First-principles data

We ran PBEsol ΔSCF on HSE06 geometries on a Hf atom (bonded to 6 O at 2.02 to 2.64 Å and 1 Si at 2.69 Å; 1.9 Å from the defect's centre; 1.1 Å into the monoclinic HfO2 from the interface) at an O vacancy (charge -1; spin moment 1 μB; 0.6 Å into the amorphous SiO2 from the interface) in a stack of monoclinic HfO2(001) on amorphous SiO2 (remark: atoms' shifts narrowly missed their lab check; one small model of the interface; the mean of any spin-split line; the frozen core made Hf's shifts 21% too large in test molecules) and found that its Hf 4f core-level shift relative to the mean binding energy inside the defect-free monoclinic HfO2 is -1.22 eV.
We ran HSE06 ΔSCF on a Hf atom (bonded to 5 O at 1.96 to 2.32 Å and 1 Zr at 3.63 Å; 2.1 Å from the defect's centre; 0.9 Å into the amorphous Hf0.5Zr0.5O2 from the interface) at an O vacancy (charge 0; 2.7 Å into the amorphous Hf0.5Zr0.5O2 from the interface) in a stack of non-crystalline Hf0.5Zr0.5O2 layer over a non-crystalline SiO2 underlayer (remark: atoms' shifts narrowly missed their lab check; one small model of the interface; the frozen core made Hf's shifts 21% too large in test molecules) and found that its Hf 4f binding energy shift relative to the average inside the defect-free amorphous Hf0.5Zr0.5O2 is -0.93 eV.
When a Hf atom (bonded to 6 O at 2.06 to 2.36 Å; 2.1 Å from the defect's centre; 5.4 Å into the amorphous HfO2 from the interface) at an O vacancy (charge 0; 6.2 Å into the amorphous HfO2 from the interface) in a stack of a-HfO2 on monolayer WS2 is calculated with HSE06 ΔSCF on HSE06+D3(BJ) geometries (remark: atoms' shifts narrowly missed their lab check; one small model of the interface; the frozen core made Hf's shifts 21% too large in test molecules), the defect-induced shift in the Hf 4f binding energy of the same atom is -0.71 eV.
When Hf on Al's site next to N on O's site in rhombohedral LaAlO3 (R-3c) (charge 0, atom: Hf with 1 N at 1.98 Å and 5 O at 2.03 to 2.09 Å, part of the defect) is calculated with HSE06 ΔSCF on r2SCAN geometries (remark: such values missed their lab check, which had only other elements; the frozen core may make Hf's shifts 10 to 20% too large), the Hf 4f core-level binding energy shift relative to substitutional Hf on the Al site in charge state +1 is -0.89 eV.
We ran PBEsol ΔSCF on HSE06 geometries on a Hf atom (bonded to 6 O at 1.98 to 2.30 Å; 3.4 Å from the defect's centre; at the interface) at an O vacancy with added 2 H (charge +4; 0.7 Å into the amorphous HfO2 from the interface) in a stack of non-crystalline HfO2 layer over a non-crystalline In3GaZn2O8 underlayer (remark: atoms' shifts narrowly missed their lab check; one small model of the interface; includes a wider rearrangement of the stack; the passivant doesn't stay bonded at the defect; the frozen core made Hf's shifts 21% too large in test molecules) and found that its Hf 4f binding energy shift relative to the average inside the defect-free amorphous HfO2 is 0.41 eV, its Hf 4f initial-state shift with respect to the average binding energy in the interior of the amorphous HfO2 without the defect is 0.40 eV and its final-state contribution to the Hf 4f core-level shift relative to the mean line inside defect-free amorphous HfO2 is 0.01 eV.
We ran HSE06 ΔSCF on r2SCAN geometries on Hf on Al's site next to interstitial O in alpha-Al2O3 (R-3c) (charge -1, atom: Hf with 7 O at 1.98 to 2.23 Å, part of the defect) (remark: such values missed their lab check, which had only other elements; the frozen core may make Hf's shifts 10 to 20% too large) and found that its Hf 4f core-level binding energy shift relative to substitutional Hf on the Al site in charge state +1 is -1.71 eV.
We ran HSE06 ΔSCF on a Hf atom (bonded to 6 O at 2.01 to 2.24 Å; 2.5 Å from the defect's centre; 4.3 Å into the amorphous HfO2 from the interface) at an O vacancy (charge +2; 3.1 Å into the amorphous HfO2 from the interface) in a stack of non-crystalline HfO2 layer over a non-crystalline InGaZn4O7 underlayer (remark: atoms' shifts narrowly missed their lab check; one small model of the interface; includes a wider rearrangement of the stack; the frozen core made Hf's shifts 21% too large in test molecules) and found that its defect-induced shift in the Hf 4f binding energy of the same atom is -0.08 eV.
When a Hf atom (bonded to 1 H at 1.90 Å and 7 O at 2.00 to 2.73 Å; bonded to the added H; 1.1 Å into the amorphous HfO2 from the interface) at interstitial H (charge -1; 0.2 Å into the amorphous HfO2 from the interface) in a stack of non-crystalline HfO2 layer over a non-crystalline Al2O3 underlayer is calculated with HSE06 ΔSCF (remark: atoms' shifts narrowly missed their lab check; one small model of the interface; includes a wider rearrangement of the stack; the frozen core made Hf's shifts 21% too large in test molecules), the Hf 4f binding energy shift relative to the average inside the defect-free amorphous HfO2 is -0.20 eV.